Q: What does Stillinger-Weber (force field) give for a 2D slab of Mo2WSe3Te3 (remark: doubtful: the cell and its end members may not have kept one structure)?
A: The energy of mixing from WSeTe and MoSeTe as such sheets is -0.009 meV/atom.